Simulation summary

rev-vdW-DF2//r2SCAN+rVV10 run on Si(110):H (1 H per top Si), etch step (*Si)(*SiH)2SiH + HF(g) → (*Si)(*SiH)SiHF + *SiH2 (HF breaking the Si-Si chain bond), 1.25 nm² cell (remark: not checked against measurements) finished: energy change on adsorption of the intact reactant (negative if bound) = -0.14 eV, ΔE_rxn from isolated reactants to product = -0.14 eV